crystal, space group, system, theory, remark, result, experimental value
Li₃PS₄ (lithium thiophosphate), #42, "germanium incorporated on the phosphorus sublattice, under -0.75% of biaxial strain in the (110) plane (on the ordered crystal's own axes), 1 in 4", PBE, -, calculated largest Eg near the Fermi energy 2.785 eV; calculated gap between the highest occupied and lowest unoccupied levels 0.000 eV, -
Ag5Al, P2/m, -, LDA, doubtful: it includes the strain energy of another functional's geometry, ΔEf -0.01 eV/atom, -
zinc blende Si₀.₅Sn₀.₅, -, -, HSE06@PBE, -, calculated E_gap 1.07 eV, -
Nb₂Se₃, #11, -, PBE, -, ΔEf -0.87 eV/atom, -
Ba2AgSb, Fm-3m, -, HSE06@PBE, -, calculated smallest direct gap 0.895 eV, -
Hf₃Ge₃N₈, #146, "sulfur incorporated on the nitrogen sublattice (next to 3 Ge), 1 in 16", PET-OMat-S (machine-learned potential), -, substitution energy E_sub -0.36 eV, -
CSi₄, #12, "(110) facet, 7.1 Å film", LDA, doubtful: it includes the strain energy of another functional's geometry, surface formation energy 1.20 J m-2, -
CaCl₂ (calcium chloride), #225, -, LDA, -, calculated E_gap 4.75 eV, "CaCl2 (Pnnm): band gap = 10.5 eV (single crystal, XPS and quantum yield)"
CoPt, -, "film with its surfaces parallel to the (001) planes, about 9 Å thick ({311} on the underlying cubic axes), with Pd for the outermost Pt", PBEsol, -, net magnetization 1.13 Bohr magnetons per atom, -
B2 MgSc, #221, "copper incorporated on the magnesium sublattice, 1 in 16", r²SCAN+SOC, -, DOS near EF (about ±0.4 eV) 0.978 states/eV per atom, -
2H-Si₀.₅Ge₀.₅, -, "(101̄0) facet, 10.3 Å film, hydrogen-capped", WC, -, electron affinity 3.63 eV, -
ZnGeN₂ (zinc germanium nitride), #160, "(112̄0) facet, 9.7 Å film", PBE, -, average distance from each atom to its closest neighbor 1.865 Å; geometric slab thickness excluding atomic radii 8.676 Å; minimum nearest-neighbour distance 1.756 Å, -
CsRbH4P2O8, Pm, -, MACE-MPA-0 (machine-learned potential), -, mean atomic volume 14.8 Å^3/atom, -
Sc₂InN₃, #164, "(101̄0) facet, 5.6 Å film", PBE, -, E_vac − EF 2.15 eV, -
NbMoSe2Te2, P-6m2, -, PBE+rVV10L, -, DOS near EF (about ±0.4 eV) 0.509 states/eV per atom, -
FeCl₃ (ferric chloride), -, "hafnium incorporated on the iron sublattice in a sheet, 1 in 8", LAK, "doubtful: the moment doesn't fit the electron count, so bands are partly filled on this k-mesh", total spin moment ms of the cell 4.918 μ_B; highest spin moment of any atom 4.034 μ_B, -
ordered In₀.₅Ga₀.₅As, #1, "neutral missing arsenic atom (site 3 of 6), 24-atom cell", PBE+D3(BJ), -, calculated gap between the highest occupied and lowest unoccupied levels 0.000 eV, -
ordered AlAs₀.₆Sb₀.₄, #5, "selenium incorporated on the antimony sublattice, 1 in 6", PBE, doubtful, substitution energy E_sub -0.28 eV, -
ordered Hf₀.₅Zr₀.₅S₂, #164, "niobium incorporated on the zirconium sublattice, 1 in 9", PBE+D3(BJ), -, cell parameter a 3.606 Å; c-axis lattice parameter 11.48 Å; mean distance between the dopant and its 6 nearest neighbours 2.484 Å; change in average atomic volume -1.043 %, -
BaTiTe₃, #194, -, LAK, -, DOS near EF (about ±0.4 eV) 0.374 states/eV per atom, -
SrAl₄, #139, "barium incorporated on the strontium sublattice, 1 in 5", PET-OMat-S (machine-learned potential), -, substitution energy E_sub 0.01 eV, -
CaZnCd₂O₄, #111, -, PBE, -, mean atomic volume 15.8 Å^3/atom, -
γ-MoNi₃, -, "(100) facet, 4.2 Å film", WC, doubtful: it includes the strain energy of another functional's geometry, surface formation energy 2.48 J m-2, -
ScAg₂, #139, "(001) facet, 17.9 Å film", optB88-vdW, -, calculated E_gap 0.00 eV, -